Computed values

formula; symmetry; case; theory; lowest optical phonon at the zone centre (negative if imaginary) [cm⁻¹]
AlInSi2S6; Cm, No. 8; under uniaxial strain of +2.4% in the [100] direction; rVV10; 59.54